Calculated properties

formula; space group; system; method; remark; result
Co6GaAl5; Cmmm; +1% biaxial strain parallel to (001); SevenNet-0 (machine-learned potential); -; "total energy per atom referenced to zero strain 1.402 meV per atom; mean in-plane normal stress in the tension-positive convention 1.965 GPa"
tetragonal silicon disulfide; I-42d; [110], [001] shear strain component = +3.6%; PBEsol; -; "total energy per atom referenced to zero strain 2.829 meV per atom; shear stress τ 1.162 GPa"
NaCl-type cadmium sulfide; -; +2.4% biaxial strain parallel to (111); LDA; -; "total energy per atom referenced to zero strain 9.006 meV per atom; mean in-plane normal stress in the tension-positive convention 3.025 GPa"
gadolinium trihydride; P63/mmc; -1% biaxial strain parallel to (0001); PET-OMat-S (machine-learned potential); -; "total energy per atom referenced to zero strain 1.525 meV per atom; mean in-plane normal stress in the tension-positive convention -2.482 GPa"
Sc4In2GaN7; I4mm; +2.4% uniaxial deformation along [001], cell otherwise fixed; PBEsol; -; "total energy per atom referenced to zero strain 5.947 meV per atom; axial stress under uniaxial loading (tensile positive) 6.902 GPa"
TiNbN2; P4/mmm; +1.6% biaxial strain in the (001) plane, other dimensions held; LDA; doubtful; total energy per atom referenced to zero strain 12.44 meV per atom
Li2AgAsSeS3; Cm; -2.4% biaxial strain parallel to (100); MACE-MPA-0 (machine-learned potential); -; "total energy per atom referenced to zero strain 4.649 meV per atom; mean in-plane normal stress in the tension-positive convention -1.409 GPa"
zinc-blende cadmium selenide; F-43m; +0.75% [111] uniaxial strain; PET-OMAD-S (machine-learned potential); -; "total energy per atom referenced to zero strain 0.288 meV per atom; axial stress under uniaxial loading (tensile positive) 0.431 GPa"
VPd7; I4/mmm; +1% biaxial strain parallel to (110); MEAM (force field); -; "total energy per atom referenced to zero strain 2.601 meV per atom; mean in-plane normal stress in the tension-positive convention 2.840 GPa"
CaPtGa6; P4/mmm; +0.5% biaxial strain parallel to (001); PET-OMAD-S (machine-learned potential); -; "total energy per atom referenced to zero strain 0.161 meV per atom; mean in-plane normal stress in the tension-positive convention 0.279 GPa"
RbKC2O2; Cmcm; -1.5% uniaxial strain along [010]; PBEsol; -; "total energy per atom referenced to zero strain 1.230 meV per atom; axial stress under uniaxial loading (tensile positive) -1.378 GPa"
hafnium oxide; Pca21; -2.25% uniaxial deformation along [001], cell otherwise fixed; HSE06; doubtful: two programs disagree under PBEsol; total energy per atom referenced to zero strain 7.288 meV per atom
InGaSb2; P4/mmm; +3% [110] uniaxial strain; PET-OMat-S (machine-learned potential); -; "total energy per atom referenced to zero strain 6.786 meV per atom; axial stress under uniaxial loading (tensile positive) 2.557 GPa"
K4TlInCl6; C2/m; +1.5% (010) biaxial strain, out-of-plane dimension fixed; PBEsol; -; "total energy per atom referenced to zero strain 1.880 meV per atom; mean in-plane normal stress in the tension-positive convention 0.629 GPa"
tricobalt nitride; P6322; -1% biaxial strain parallel to (11-20); SevenNet-l3i5 (machine-learned potential); -; "total energy per atom referenced to zero strain 1.011 meV per atom; mean in-plane normal stress in the tension-positive convention -1.612 GPa"
Ba2AgAu4Sb3; P-4m2; +2.25% [110] uniaxial strain; MACE-MPA-0 (machine-learned potential); -; "total energy per atom referenced to zero strain 1.084 meV per atom; axial stress under uniaxial loading (tensile positive) 0.584 GPa"
MgZn2O3; I-4m2; +1% biaxial strain parallel to (110); rigid-ion Morse (force field); -; "total energy per atom referenced to zero strain 0.500 meV per atom; mean in-plane normal stress in the tension-positive convention 0.664 GPa"
Ge3SnSe2Te2; P4mm; +1.6% uniaxial deformation along [110], cell otherwise fixed; r2SCAN; -; "total energy per atom referenced to zero strain 2.579 meV per atom; axial stress under uniaxial loading (tensile positive) 2.011 GPa"
ZrSPo; Pnma; +3% uniaxial strain along [100]; vdW-DF2; -; "total energy per atom referenced to zero strain 5.369 meV per atom; axial stress under uniaxial loading (tensile positive) 1.855 GPa"
MgCd2Zn3S6; P3m1; +2% biaxial strain parallel to (11-20); PET-OMAD-S+D3(BJ) (machine-learned potential); -; "total energy per atom referenced to zero strain 5.968 meV per atom; mean in-plane normal stress in the tension-positive convention 2.297 GPa"
bismuthinite (bismuth sulfide); -; -3% uniaxial deformation along [001], cell otherwise fixed; CHGNet 0.3.0+D3(BJ) (machine-learned potential); -; "total energy per atom referenced to zero strain 4.104 meV per atom; axial stress under uniaxial loading (tensile positive) -1.984 GPa"
Sn7Se5Te2; R-3m; [0001], [1-100] shear strain component = +3.38%; PBEsol; -; "total energy per atom referenced to zero strain 4.812 meV per atom; shear stress τ 1.634 GPa"
W4Mo3; I4/mmm; +2% uniaxial deformation along [110], cell otherwise fixed; PET-MAD-S 1.6 (machine-learned potential); -; "total energy per atom referenced to zero strain 6.662 meV per atom; axial stress under uniaxial loading (tensile positive) 6.752 GPa"
Pb3SnS2Se2; Pmm2; +1% [100] uniaxial strain; SOGGA; -; "total energy per atom referenced to zero strain 0.382 meV per atom; axial stress under uniaxial loading (tensile positive) 0.436 GPa"
TaV7; I4/mmm; [001], [100] shear strain component = +3%; SevenNet-l3i5 (machine-learned potential); -; "total energy per atom referenced to zero strain 1.574 meV per atom; shear stress τ 1.194 GPa"
Cd2Al2SiGeO8F2; C2; -0.8% [010] uniaxial strain; r2SCAN; -; "total energy per atom referenced to zero strain 0.556 meV per atom; axial stress under uniaxial loading (tensile positive) -2.042 GPa"
samarium arsenate; I41/a; +1.6% biaxial strain parallel to (001); PET-OMat-S (machine-learned potential); -; "total energy per atom referenced to zero strain 5.102 meV per atom; mean in-plane normal stress in the tension-positive convention 3.933 GPa"
tetragonal molybdenum digermanide; -; +2.4% biaxial strain parallel to (100); PET-OMat-S (machine-learned potential); -; "total energy per atom referenced to zero strain 15.67 meV per atom; mean in-plane normal stress in the tension-positive convention 6.487 GPa"
t-zirconia; -; [001], [110] shear strain component = +1.5%; PBEsol; -; "total energy per atom referenced to zero strain 0.257 meV per atom; shear stress τ 0.513 GPa"
RuAg2O2F4; C2/m; -2% biaxial strain parallel to (010); r2SCAN; -; "total energy per atom referenced to zero strain 1.364 meV per atom; mean in-plane normal stress in the tension-positive convention -0.477 GPa"
barium metasilicate; R-3m; -0.75% biaxial strain parallel to (0001); CHGNet 0.3.0 (machine-learned potential); -; "total energy per atom referenced to zero strain 1.308 meV per atom; mean in-plane normal stress in the tension-positive convention -2.322 GPa"
Ag3AuHg2O8; P-1; +1% uniaxial strain along [100]; SevenNet-0 (machine-learned potential); -; "total energy per atom referenced to zero strain 0.358 meV per atom; axial stress under uniaxial loading (tensile positive) 0.838 GPa"